Simulation summary

According to DFT-r2SCAN, monoclinic Hg$_{6}$Sb$_{4}$O$_{5}$Br$_{8}$ [C2/c] has a calculated band-gap energy of 2.7 eV. At the DFT-r2SCAN level, orthorhombic K$_{16}$O$_{7}$(O$_{2}$) [Immm] shows a calculated band-gap energy of 2.2 eV.